According to r2SCAN, Ge (Fd-3m) with O on 0.781% of the Ge sites (3.4×10²⁰ cm⁻³) (periodic array of neutral dopants, at the undoped r2SCAN lattice, site symmetry mm2, no spin-orbit coupling, conduction band edge taken at L) (remark: not checked against measurements; another form is close in energy, and other methods may prefer it; its carriers are neither clearly free nor bound) has a doping-induced energy shift of the fourth-lowest CBM-derived level of 0.095 eV and a weight in the spectral function of the fourth-lowest split conduction-band-edge level of 36 %. According to r2SCAN, 4H-SiC (P63mc) with Tl on 6.25% of the C sites (3.0×10²¹ cm⁻³) (periodic array of neutral dopants, site beside 4 Si (hexagonal), at the undoped r2SCAN lattice, site symmetry 3m, no spin-orbit coupling) (remark: not checked against measurements; the structure may be peculiar to so small a cell; another form is close in energy, and other methods may prefer it; the conduction band edge is ill-defined) has a doping-induced energy shift of the fourth-lowest CBM-derived level of 0.426 eV and a weight in the spectral function of the fourth-lowest split conduction-band-edge level of 23 %. At the TASK on r2SCAN+rVV10 geometries level, Ru-substituted 2H-WS₂ (P63/mmc, 4.17% of W replaced, N_Ru = 7.7×10²⁰ cm⁻³) (bulk layered crystal, periodic array of neutral dopants, at the undoped r2SCAN+rVV10 lattice, site symmetry mm2, no spin-orbit coupling) (remark: not checked against measurements; another form is close in energy, and other methods may prefer it) shows a doping-induced energy shift of the fourth-lowest CBM-derived level of 0.037 eV, a weight in the spectral function of the fourth-lowest split conduction-band-edge level of 21 %, a shift on doping of the fifth-lowest level into which the conduction band edge splits of 0.234 eV and a spectral weight of the fifth-lowest level into which the conduction band edge splits of 12 %. According to TASK on r2SCAN geometries, 3C-SiC (F-43m) with Ti on 3.12% of the C sites (1.5×10²¹ cm⁻³) (periodic array of neutral dopants, at the undoped r2SCAN lattice, site symmetry 3m, no spin-orbit coupling) (remark: not checked against measurements; the conduction band edge is ill-defined) has a doping-induced energy shift of the fourth-lowest CBM-derived level of 0.961 eV and a weight in the spectral function of the fourth-lowest split conduction-band-edge level of 7 %. According to r2SCAN on r2SCAN+rVV10 geometries, Br-substituted 2H-MoS₂ (P63/mmc, 2.08% of S replaced, N_Br = 7.7×10²⁰ cm⁻³) (bulk layered crystal, periodic array of neutral dopants, at the undoped r2SCAN+rVV10 lattice, site symmetry 3m, no spin-orbit coupling) (remark: not checked against measurements; another form is close in energy, and other methods may prefer it; its carriers are neither clearly free nor bound) has a shift on doping of the fourth-lowest level into which the conduction band edge splits (majority spin) of 0.011 eV and a spectral weight of the fourth-lowest level into which the conduction band edge splits (majority spin) of 20 %.